Calculated properties

Task: estimate the HSE06 on r2SCAN geometries result for an O atom (bonded to 4 In at 2.10 to 2.44 Å) in amorphous In-Ga-Zn-O (In:Ga:Zn = 10:1:1) (melt-quench model no. 7, without defects) (remark: such values missed their lab check; a learned potential made the glass).
Answer: nuclear quadrupole coupling constant C_Q of ¹⁷O -1.94 MHz

Task: estimate the r²SCAN result for an O atom (bonded to 4 Zn; 3.73 Å from the defect) at an O vacancy holding two H (charge +2; as one H on metal and a hydroxyl; the missing O was bonded to 1 Ga and 3 Zn; nearest metals Zn at 1.9 Å, Zn at 2.0 Å, Zn at 2.3 Å, Ga at 3.1 Å and Zn at 3.4 Å) in amorphous In-Ga-Zn-O (In:Ga:Zn = 2:1:3) (remark: such values missed their lab check; a learned potential made the glass).
Answer: nuclear quadrupole coupling constant C_Q of ¹⁷O -1.47 MHz and EFG tensor asymmetry 0.30

Task: estimate the HSE06 on r2SCAN geometries result for an O atom (bonded to 1 In and 2 Ga at 1.81 to 2.20 Å) in amorphous In-Ga-Zn-O (In:Ga:Zn = 2:3:1) (melt-quench model no. 6, without defects) (remark: such values missed their lab check; a learned potential made the glass).
Answer: nuclear quadrupole coupling constant C_Q of ¹⁷O -3.77 MHz

Q: What does HSE06 on r2SCAN geometries give for an O atom (bonded to 1 In, 1 Ga and 2 Zn; 2.81 Å from the defect) at an O vacancy holding one H (charge +1; as H on metal; the missing O was bonded to 2 In and 1 Ga; nearest metals Ga at 1.9 Å, In at 2.3 Å, In at 2.3 Å, Zn at 3.0 Å and In at 3.7 Å) in amorphous In-Ga-Zn-O (In:Ga:Zn = 1:2:1) (remark: such values missed their lab check; a learned potential made the glass)?
A: The nuclear quadrupole coupling constant C_Q of ¹⁷O is 4.06 MHz.

Q: What does HSE06 on r2SCAN geometries give for an O atom (bonded to 4 In at 2.10 to 2.35 Å) in a-InGaO (In:Ga = 3:1) (melt-quench model no. 7, without defects) (remark: such values missed their lab check; a learned potential made the glass)?
A: The nuclear quadrupole coupling constant C_Q of ¹⁷O is 2.93 MHz.

Q: What does r²SCAN give for an O atom (bonded to 1 In, 1 Ga and 1 Zn; 2.95 Å from the defect) at an O vacancy (charge 0; the missing O was bonded to 2 In and 2 Zn; nearest metals In at 1.8 Å, In at 1.9 Å, Zn at 2.0 Å, Zn at 2.6 Å and Ga at 3.7 Å) in amorphous In-Ga-Zn oxide (In:Ga:Zn = 5:1:6) (remark: such values missed their lab check; a learned potential made the glass)?
A: The nuclear quadrupole coupling constant C_Q of ¹⁷O is 4.56 MHz and the EFG tensor asymmetry is 0.26.

Task: estimate the LAK on r2SCAN geometries result for an O atom (bonded to 3 In and 1 Zn; 3.24 Å from the defect) at an O vacancy with one H 2.0 Å away (charge -1; as H on metal; the missing O was bonded to 3 In; the metals nearest to the vacant site are In at 1.7 Å, In at 1.7 Å, In at 2.2 Å, Ga at 3.6 Å and Ga at 3.6 Å) in amorphous In-Ga-Zn-O (In:Ga:Zn = 3:1:2) (remark: such values missed their lab check; a learned potential made the glass; metals trap two of the electrons, and in HSE06 such forms are almost never as stable as charge +1).
Answer: nuclear quadrupole coupling constant C_Q of ¹⁷O 1.62 MHz

Q: What does r²SCAN give for an O atom (bonded to 4 In; 2.58 Å from the defect) at an O vacancy holding one H (charge +1; as H on metal; the missing O was bonded to 4 In; nearest metals In at 2.0 Å, In at 2.4 Å, In at 2.4 Å, In at 2.9 Å and In at 3.4 Å) in a-InZnO (In:Zn = 5:1) (remark: such values missed their lab check; a learned potential made the glass)?
A: The nuclear quadrupole coupling constant C_Q of ¹⁷O is 0.81 MHz and the EFG tensor asymmetry is 0.61.